{"compound": "hexagonal La2O3", "space_group": "P-3m1", "system": "interstitial Co", "method": "r2SCAN", "nearest-neighbour distance d_NN of Co (neighbour: O), charge +3 [angstrom]": 2.04, "nearest-neighbour distance d_NN of Co (neighbour: O), charge +2 [angstrom]": 2.22, "nearest-neighbour distance d_NN of Co (neighbour: O), charge +1 [angstrom]": 2.29, "nearest-neighbour distance d_NN of Co (neighbour: O), charge -1 [angstrom]": 1.82, "nearest-neighbour distance d_NN of Co (neighbour: O), charge -2 [angstrom]": 1.83}
{"compound": "rhombohedral perovskite AlLaO3", "system": "Co substituting for Al", "method": "HSE06", "nearest-neighbour distance d_NN of Co (neighbour: O), charge +2 [angstrom]": 1.82, "off-center displacement of Co (charge state +2) [angstrom]": 0.00, "nearest-neighbour distance d_NN of Co (neighbour: O), charge +1 [angstrom]": 1.86, "off-center displacement of Co (charge state +1) [angstrom]": 0.00, "nearest-neighbour distance d_NN of Co (neighbour: O), charge 0 [angstrom]": 1.91, "off-center displacement of Co (charge state 0) [angstrom]": 0.00}
{"compound": "ferroelectric NbLiO3", "system": "Co substituting for Nb", "method": "r2SCAN", "remark": "this charge state isn't settled", "nearest-neighbour distance d_NN of Co (neighbour: O), charge -3 [angstrom]": 2.00, "off-center displacement of Co (charge state -3) [angstrom]": 0.05}
{"compound": "SnZn2O4", "space_group": "P4122", "system": "interstitial Co", "method": "DD-RSH-CAM", "remark": "the guest may have taken a host atom's site; this charge state isn't settled", "nearest-neighbour distance d_NN of Co (neighbour: O), charge +3 [angstrom]": 1.94, "nearest-neighbour distance d_NN of Co (neighbour: O), charge +2 [angstrom]": 2.05}
{"compound": "TiZrPb2O6", "space_group": "R3m", "system": "interstitial Co", "method": "DD-RSH-CAM", "nearest-neighbour distance d_NN of Co (neighbour: O), charge +6 [angstrom]": 1.80, "nearest-neighbour distance d_NN of Co (neighbour: O), charge +5 [angstrom]": 1.80, "nearest-neighbour distance d_NN of Co (neighbour: O), charge +3 [angstrom]": 1.83, "nearest-neighbour distance d_NN of Co (neighbour: O), charge +2 [angstrom]": 2.01, "nearest-neighbour distance d_NN of Co (neighbour: O), charge -1 [angstrom]": 2.12}